Sc2Ni2Zn (Immm), (010) surface, 7.7 Å film by hybrid DFT (HSE06) => density of states within about 0.2 eV of the Fermi level 0.593 states/eV per atom
Ag2Ca3Ba2 (C2/m, monoclinic) by WC => density of states within about 0.2 eV of the Fermi level 0.911 states/eV per atom
InVTiC (P63mc, hexagonal), (11-20) face, 4.6 Å slab by DFT (r2SCAN) => density of states within about 0.2 eV of the Fermi level 0.453 states/eV per atom
Sr2P (R-3m, rhombohedral) by r2SCAN+SOC => density of states within about 0.2 eV of the Fermi level 0.446 states/eV per atom, mean Fermi velocity 3.934 10⁵ m/s
InCuBa3 (C2/m, monoclinic), (010) face, 8.6 Å slab by vdW-DF-cx => density of states within about 0.2 eV of the Fermi level 0.871 states/eV per atom
TiMg (P4/nmm, tetragonal), (101) face, 10.9 Å slab by DFT (LDA) => density of states within about 0.2 eV of the Fermi level 0.810 states/eV per atom
SnFe3Ge, thin film exposing the (10-11) face, about 8 Å thick, orientation given in the ordered crystal's axes, with osmium in place of the outermost iron by BLYP => density of states within about 0.2 eV of the Fermi level 0.668 states/eV per atom, spin polarisation near the Fermi level 4.42 %, largest spin moment on one atom 2.032 μB
HfPo (P63/mmc, hexagonal), (10-10) face, 9.6 Å slab by HSEsol => density of states within about 0.2 eV of the Fermi level 0.533 states/eV per atom